Calculations on a substrate-free Hf₀.₅Zr₀.₅O₂ film with a thickness of 8 cation layers, cut parallel to the (110) plane of the polar Pca21 crystal (polar axis along c, alternating Hf and Zr planes, 1 HF adsorbed per 37 Å² surface cell on each side) with r²SCAN+rVV10 (remark: not checked against measurements) yield a polar displacement at the film center normalized to the bulk value (along the bulk polar direction) of 91 %, a magnitude of the in-plane cation–anion polar displacement at the film center of 0.263 Å and a magnitude of the cation off-centring relative to the anions, perpendicular to the surface, at the centre of the film of 0.000 Å.
Calculations on a free-standing (010) film of 6 cation layers cut from polar orthorhombic (Pca21) ZrO2 (polar axis c, with 3 H2O taken up on each face per 27 Å² cell) with r²SCAN+rVV10 (remark: not checked against measurements) yield a polar displacement at the film center normalized to the bulk value (along the bulk polar direction) of 110 %, a magnitude of the in-plane cation–anion polar displacement at the film center of 0.318 Å and a magnitude of the cation off-centring relative to the anions, perpendicular to the surface, at the centre of the film of 0.000 Å.
Calculations on a free-standing (0001) film of 3 cation layers cut from wurtzite (P63mc) GaN (2×2 cell, with 3 × (OH⁻ added on the positive face and H⁺ added on the negative face) per 35 Å² cell) with r²SCAN+rVV10 (remark: not checked against measurements) yield a polar displacement at the film center normalized to the bulk value (along the bulk polar direction) of 101 %, a magnitude of the in-plane cation–anion polar displacement at the film center of 0.004 Å and a cation off-centering with respect to the anion sublattice in the middle of the film, toward the positive face of 0.644 Å.
With r²SCAN+rVV10, we obtain for a (112̄0) slab in vacuum with 10 cation layers cleaved from bulk wurtzite AlN (space group P6_3mc) (lattice relaxed parallel to the surface, original as-cut areas, both faces bare) (remark: not checked against measurements) a polar displacement at the film center normalized to the bulk value (along the bulk polar direction) of 100 %, a magnitude of the in-plane cation–anion polar displacement at the film center of 0.588 Å and a magnitude of the cation off-centring relative to the anions, perpendicular to the surface, at the centre of the film of 0.000 Å.
With r²SCAN+rVV10, we obtain for a substrate-free HfO₂ film with a thickness of 6 cation layers, cut parallel to the (010) plane of the polar Pca21 crystal (polar axis: c, supercell: 1x2, adsorbates: none) (remark: not checked against measurements) a polar displacement at the film center normalized to the bulk value (along the bulk polar direction) of 108 %, a magnitude of the in-plane cation–anion polar displacement at the film center of 0.311 Å and a magnitude of the cation off-centring relative to the anions, perpendicular to the surface, at the centre of the film of 0.000 Å.
With r²SCAN+rVV10, we obtain for a free-standing (11-20) film of 10 cation layers cut from wurtzite (P63mc) ZnO (at -2% biaxial strain, bare) (remark: not checked against measurements) a polar displacement at the film center normalized to the bulk value (along the bulk polar direction) of 100 %, a magnitude of the in-plane cation–anion polar displacement at the film center of 0.578 Å and a magnitude of the cation off-centring relative to the anions, perpendicular to the surface, at the centre of the film of 0.001 Å.